According to PBEsol + dilute-defect thermodynamics, the tantalum silicide TaSi<sub>2</sub> (P6<sub>2</sub>22) (0.2 at.% excess Ta) (remark: the same calculation in r2SCAN missed its lab check on diffusion in compounds; a lower path may exist) has an effective diffusion activation energy, Ta vacancy mechanism, c direction, 300 °C, including vacancy formation and migration of 9.28 eV, an effective activation energy for diffusion along c via the Si antisite-vacancy pair at 300 °C (formation + migration) of 14.51 eV, an effective E<sub>a</sub> of diffusion by the divacancy mechanism at 300 °C, c direction, sum of formation and migration energies of 7.93 eV and an apparent activation energy for diffusion parallel to c by the Ta interstitial mechanism at 300 °C, formation and migration energies combined of 5.66 eV.